FeSb₂Y₆ [#189] by r2SCAN meta-GGA -> largest atomic magnetic moment 2.76 μ_B, μ_0M_s 0.03 T, abs((N_↑ − N_↓)/(N_↑ + N_↓)) at E_F 4 %, energetic preference for ferromagnetism over the lowest-lying alternative ordering 55 meV per magnetic atom
trigonal BaSi2 [P-3m1] by r2SCAN meta-GGA -> shear modulus 42 GPa, Young's modulus E 100 GPa
orthorhombic Y2TiO5 [Pnma], interstitial Be by r2SCAN, against HSE06's band edges -> deepest defect transition level, from the nearer of the VBM and CBM 1.23 eV
Ga27As25N2 [P1] by r2SCAN meta-GGA -> Young's modulus E 122 GPa
Pt₂Si₂Zr [#139] by r2SCAN meta-GGA -> cell volume per atom 16.0 A^3/atom
baddeleyite-type NOTa by HSE06 hybrid DFT -> calculated energy gap 3.17 eV [experiment: band gap 2.5 eV]
BiBr₄O₄Sb₃ (001) [#38] by r2SCAN+rVV10 -> surface energy γ 0.16 J/m2
CuSrTe₃Y (011) [#63] by r2SCAN+rVV10 -> E_vac − E_VBM 4.86 eV
Ba11Sr4YO16 [I4/mmm], (301) surface by r2SCAN meta-GGA -> surface energy γ 0.53 J/m2
Ga₂MgY₂ [#127] by r2SCAN meta-GGA -> bulk modulus B_0 67 GPa
Ag₃Pd₆Te [#11] by r2SCAN meta-GGA -> cell volume per atom 16.4 A^3/atom
CRu₃Zr [#221] by r2SCAN meta-GGA -> bulk modulus B_0 277 GPa